| crystal | symmetry | system | functional | remark | result |
|---|---|---|---|---|---|
| Co3Ni2Si10 | I4/mmm | - | r²SCAN+rVV10 | - | density of states within about 0.4 eV of the Fermi energy 0.196 states/eV per atom |
| Rb2InBiBr4Cl2 | P1 | - | DFT-PBEsol | - | atomic volume 37 Å³ per atom |
| Li2CuAs | P-3m1 | Na_{Li}, site fraction 1/36 | hybrid DFT (HSE06) | - | ΔE_sub 0.8 eV |
| Cs2HgF6 (110) | Fm-3m | 6.4 Å slab | hybrid DFT (HSE06) | doubtful | conduction band minimum below the vacuum level 7.5 eV |